{"formula": "a-In–Ga–Zn–O with cation ratio In:Ga:Zn = 1:2:1", "case": "O atom (neighbours Ga at 1.83 Å (which has 4 O), Ga at 1.85 Å (4 O), In at 2.32 Å (6 O)), no defects, quench #4", "xc": "r²SCAN ΔSCF", "remark": "not checked against measurements; a learned potential made the glass", "core-level O 1s binding-energy shift (relative to its element's mean in the defect-free film) [eV]": 0.23}
{"formula": "oxidative attack of H2O2 on the Ge–Si bond of the GeH(GeH3)(SiH3)–SiH3 cluster model of SiGe in water", "case": "extra explicit H2O: 3, etchant: 1 mol/L, reaction type: multistep oxidation", "xc": "PBE0-D3(BJ)/SMD//B3LYP-D4", "remark": "this method missed its lab check; the change with temperature is unreliable; ωB97M-V's barriers for Ge and SiGe are far above those from measured etch rates", "log10 of the Eyring rate per bond in s⁻¹ (80 °C, 1 mol/L of etchant)": -6.9}
{"formula": "surface reaction Al(CH3)3F* + TiF3* → Al(CH3)2F* + Ti(CH3)F3* on the Al-terminated γ-TiAl(110) surface", "xc": "harmonic transition-state theory on r²SCAN+rVV10//rev-vdW-DF2", "remark": "the same calculation in rev-vdW-DF2 missed its lab check on barriers; the slab's lower magnetic state isn't used", "log10 of the backward rate constant in s⁻¹ (300 °C, per site at unit coverages)": -0.6}
{"formula": "gaseous SeMeBr⁻", "case": "doublet, anion of: bromo(methyl)selenium", "xc": "ωB97X-D3(BJ)", "Hirshfeld charge on the Se atom [e]": -0.26, "Hirshfeld charge on the methyl ligand [e]": -0.12, "Hirshfeld charge on the Br atom [e]": -0.61, "Hirshfeld spin population on the Se atom": 0.67, "Hirshfeld spin population on the methyl ligand": 0.04, "Hirshfeld spin population on the Br atom": 0.29}
{"formula": "wurtzite ZnO", "sg": "P63mc", "case": "Sb on Zn's site, charge +1, no free-carrier scattering, 1e20 defects/cm³", "xc": "HSE06 (partly with r²SCAN force constants) + T-matrix and Boltzmann transport", "remark": "the same calculation in r2SCAN missed its lab check on dopants that give free carriers; the longest shear waves are probably too slow", "mean phonon-defect scattering rate from the mass change alone (0.5 THz) [ns⁻¹]": 0.0083, "mean phonon-defect scattering rate from the mass change alone (1 THz) [ns⁻¹]": 0.14}
{"formula": "gas-phase reaction AlEt3(py) → AlEt3 + pyridine", "case": "py: pyridine", "xc": "a collision-limit estimate on ωB97M(2)//PBE0-D3(BJ)", "remark": "not checked against measurements", "log10 of an upper bound on the high-pressure rate constant in s⁻¹ (200 °C)": 6.0, "log10 of an upper bound on the high-pressure rate constant in s⁻¹ (300 °C)": 8.2, "log10 of an upper bound on the high-pressure rate constant in s⁻¹ (400 °C)": 9.7}
{"formula": "Ta", "sg": "Im-3m", "case": "Ti migration by the vacancy mechanism, on Ta's site, paired with a vacancy of Ta", "xc": "PBEsol on r²SCAN geometries", "remark": "not checked against measurements", "migration barrier (in all three dimensions) [eV]": 0.82, "top of the highest hop in which the guest moves (above the lowest guest-vacancy pair) [eV]": 0.53, "solute-vacancy binding energy (positive if they attract) [eV]": 0.16}
{"formula": "a-In–Ga–Zn–O with cation ratio In:Ga:Zn = 4:2:3", "case": "Zn atom (bonded to 4 O; 2.90 Å from the defect) at interstitial H (charge +1; as a hydroxyl; nearest metals Zn at 2.3 Å, Zn at 2.4 Å, Zn at 2.8 Å, In at 2.9 Å and Zn at 2.9 Å)", "xc": "HSE06 on r²SCAN geometries", "remark": "such values missed their lab check; a learned potential made the glass", "quadrupole coupling C_Q of ⁶⁷Zn [MHz]": -11.3}
{"formula": "gas-phase silyl group transfer between WCl5 and SiH2Cl2 producing W(SiHCl2)Cl4 and HCl", "xc": "transition-state theory with Eckart tunneling on PW6B95-D3(BJ)//ωB97X-D3(BJ)", "remark": "not checked against measurements; strong spin-orbit coupling is left out", "log10 of the rate constant in cm³ molecule⁻¹ s⁻¹ (100 °C, high-pressure limit)": -31.1, "log10 of the rate constant in cm³ molecule⁻¹ s⁻¹ (200 °C, high-pressure limit)": -27.6, "log10 of the rate constant in cm³ molecule⁻¹ s⁻¹ (300 °C, high-pressure limit)": -25.3, "log10 of the rate constant in cm³ molecule⁻¹ s⁻¹ (400 °C, high-pressure limit)": -23.7}
{"formula": "RuCl4* on Al-terminated RuAl(100)", "xc": "optB88-vdW//rev-vdW-DF2", "remark": "the same calculation in rev-vdW-DF2 missed its lab check", "adsorption energy (negative if bound) [eV]": -6.94, "formation energy (against Ru(s), HCl(g) and H2(g)) [eV]": -5.31}
{"formula": "H-terminated Si(110) (one H per surface Si atom)", "case": "etch step (*Si)(*SiH)SiF2 + H2O(g) → (*SiH)SiF2(OH) + *SiH (H2O breaking the Si-Si back bond; once the site has reacted with 1 HF), 1.25 nm² slab model", "xc": "HSE06-D3(BJ)//r²SCAN+rVV10", "remark": "its k-points omit Γ, so the gap may be too wide", "theoretical gap of the thin slab with its surface states (before the step) [eV]": 2.49, "highest occupied level of the slab (before the step, relative to vacuum) [eV]": -5.75, "lowest unoccupied level of the slab (before the step, relative to vacuum) [eV]": -3.26, "theoretical gap of the thin slab with its surface states (at the transition state) [eV]": 2.31, "theoretical gap of the thin slab with its surface states (with the products adsorbed) [eV]": 2.55}
{"formula": "beta-Si3N4", "sg": "P63/m", "case": "Al on Si's site next to a vacancy of N, in its lowest form at each charge", "xc": "DD-r²SCAN", "remark": "not checked against measurements", "relaxation volume (charge -1, Fermi level at the valence band top) [Å³]": 1.9, "relaxation volume (charge -1, Fermi level at the conduction band bottom) [Å³]": -0.4}
{"formula": "Mg-V co-doped wurtzite AlN with 16.7% Mg and 8.33% V on the cation sites", "case": "cell relaxed to zero stress, single Al36Mg8V4N48 SQS, all units switched together via the layered hexagonal phase", "xc": "DFT-r2SCAN", "remark": "the same calculation in r2SCAN+rVV10 missed its lab check; real films switch at far lower fields", "intrinsic coercive field from the path's steepest slope (forward) [MV/cm]": 24.1, "intrinsic coercive field from the path's steepest slope (backward) [MV/cm]": 23.1}
{"formula": "gaseous SiMe3(Me-amd)", "case": "name: (N,N'-dimethylacetamidinato)trimethylsilane", "xc": "binary-encounter-Bethe (BEB) theory on Hartree-Fock orbitals with an ωB97M-V threshold", "remark": "not checked against measurements", "electron-impact ionization rate coefficient (Maxwellian electrons, kT = 2 eV) [m³/s]": 7e-16, "electron-impact ionization rate coefficient (Maxwellian electrons, kT = 3 eV) [m³/s]": 5e-15, "electron-impact ionization rate coefficient (Maxwellian electrons, kT = 5 eV) [m³/s]": 3.2e-14, "electron-impact ionization rate coefficient (Maxwellian electrons, kT = 10 eV) [m³/s]": 1.7e-13}
{"formula": "a-In–Ga–Zn–O with cation ratio In:Ga:Zn = 1:3:2", "case": "Ga atom (bonded to 4 O; 3.00 Å from the defect) at interstitial H (charge +1; as a hydroxyl; nearest metals Zn at 2.4 Å, In at 2.4 Å, Zn at 2.5 Å, Zn at 2.7 Å and Zn at 2.7 Å)", "xc": "LAK on r²SCAN geometries", "remark": "such values missed their lab check; a learned potential made the glass; the sign means little, as η is near 1", "quadrupole coupling C_Q of ⁷¹Ga [MHz]": 12.0}
{"formula": "Mo1 Si2", "sg": "I4/mmm", "case": "Na substituting for Mo", "xc": "DFT-r2SCAN", "Bader charge of Na [e]": 0.75, "magnetic moment of Na [μB]": 0.0, "relaxation volume [Å³]": 7.1, "shortest Na-Si distance [Å]": 2.67, "shortest Na-Mo distance [Å]": 3.20}
{"formula": "gas-phase reaction AlH2(NEt2) → AlH2 + NEt2", "xc": "r²SCAN-D4//PBE0-D3(BJ)", "remark": "not checked against measurements", "bond dissociation enthalpy at 298 K [kJ/mol]": 363.4}
{"formula": "outward diffusion of H at the Si-terminated C54-TiSi2(111) surface", "case": "axes a < b < c, the most weakly bound atom of an adsorbed layer of 10.3 H atoms/nm² (7 per cell), with the others left on the surface, from its most stable site 2.15 to 4.3 Å deep to that up to 2.15 Å deep", "xc": "r²SCAN+rVV10 on rescaled rev-vdW-DF2 geometries", "remark": "not checked against measurements; the clean surface is partly reconstructed; the shallow and deep sites lie at nearly one depth; the layer reconstructs the surface, and other reconstructions may be lower", "overall barrier (without zero-point energy) [eV]": 0.11}
{"formula": "amorphous InGaZnO4 of low density (4.75 g/cm³)", "case": "O atom (of a hydroxyl; neighbours Ga at 1.97 Å (which has 4 O), In at 2.24 Å (5 O), Zn at 2.31 Å (5 O); H at 0.966 Å; 0.97 Å from the defect) at interstitial H (charge +1; as a hydroxyl; nearest metals Ga at 2.4 Å, In at 2.6 Å, Zn at 2.8 Å, Ga at 3.2 Å and Zn at 3.3 Å)", "xc": "HSE06 on r²SCAN geometries", "remark": "such values missed their lab check; a learned potential made the glass", "quadrupole coupling C_Q of ¹⁷O [MHz]": -7.10, "field-gradient asymmetry η": 0.63}
{"formula": "the reaction CHC(O)CHC(C)O* → CC(O)CHC(C)O* + H* on Mo(111)", "xc": "harmonic transition-state theory on RPBE//rev-vdW-DF2", "log10 of the forward rate constant in s⁻¹ (200 °C)": 3.7, "log10 of the forward rate constant in s⁻¹ (300 °C)": 5.4, "log10 of the forward rate constant in s⁻¹ (400 °C)": 6.6, "log10 of the backward rate constant in s⁻¹ (300 °C, per site at unit coverages)": 6.6}
{"formula": "gaseous Rh(CO)(PMe3)⁺", "case": "singlet, cation of: carbonyl(trimethylphosphine)rhodium", "xc": "PBE0-D3(BJ)//ωB97X-D3(BJ)", "electronic energy of the triplet relative to the singlet [eV]": 0.57}
{"formula": "quartz (SiO2)", "sg": "P3221", "case": "Ag interstitial defect, charge +2, spin 1/2, about C2 symmetry, nucleus: Ag with 6 O at 2.06 to 2.50 Å, part of the defect and with the most spin", "xc": "DFT-HSE06", "remark": "transition-metal guests' couplings missed their lab check; the orbital term is left out, and may be large", "principal ¹⁰⁷Ag hyperfine value (smallest in size) [MHz]": 10.6, "principal ¹⁰⁷Ag hyperfine value (middle in size) [MHz]": 31.8, "principal ¹⁰⁷Ag hyperfine value (largest in size) [MHz]": -95.7, "core-polarization part of the isotropic ¹⁰⁷Ag hyperfine coupling [MHz]": 19.6}
{"formula": "reaction Si(CF3)(g) + e⁻ → Si⁻(g) + CF3(g)", "xc": "r²SCAN-D4//ωB97X-D3(BJ)", "remark": "not checked against measurements", "thermochemical threshold energy at 0 K [eV]": 1.13}
{"formula": "clean GaAs(001)-β2(2×4)", "case": "reaction SiH4(g) → SiH3* + H* (dissociative adsorption; SiH3 goes to the As atom and H to the Ga atom) at a threefold atom at the trench's edge and the dimer atom that it bears (bare Ga and bare As), 2.55 nm² cell", "xc": "transition-state theory on ωB97M-V//r²SCAN+rVV10", "remark": "r2SCAN+rVV10 missed its lab check on barriers", "log10 of the rate of crossing the barrier in s⁻¹ (from the gas at 1 Torr, per free site, 400 °C)": -3.9, "log10 of the rate of crossing the barrier in s⁻¹ (from the gas at 1 Torr, per free site, 550 °C)": -2.6, "log10 of the rate of crossing the barrier in s⁻¹ (from the gas at 1 Torr, per free site, 700 °C)": -1.7, "log10 of the rate constant of crossing the barrier in s⁻¹ (from the adsorbed state, 400 °C)": 2.5, "log10 of the rate constant of crossing the barrier in s⁻¹ (from the adsorbed state, 550 °C)": 4.1, "log10 of the rate constant of crossing the barrier in s⁻¹ (from the adsorbed state, 700 °C)": 5.3}